Computed values

transition-state theory on HSE06-D3(BJ)//r2SCAN+rVV10 gives the etch step (*O)Si(OH)3 + H2O(g) + H2O(g) → *OH + H2O(g) + Si(OH)4(g) (H2O breaking the last Si-O back bond, with a second H2O as the proton's relay; once the site has reacted with 2 H2O) on a-SiO2 (1.4 free OH nm⁻²) (initial coordination shell of the reacting Si: 4 O at 1.62, 1.63, 1.63 and 1.64 Å, scissile bond 1.64 Å, supercell area 1.45 nm²) (remark: r2SCAN+rVV10 missed its lab check on barriers; a higher saddle may lie on the way; one patch of a glass that a learned potential made; one site of one small amorphous model; the barrier may be largely the molecule's release from another site; the products lie above the transition state; the surface is metastable, as it has a lower form) a log10 k (k in s⁻¹, reaction from the adsorbed state, 25 °C) of -25.4, a log10 k (k in s⁻¹, reaction from the adsorbed state, 250 °C) of -8.8 and a log10 k (k in s⁻¹, reaction from the adsorbed state, 600 °C) of 0.0.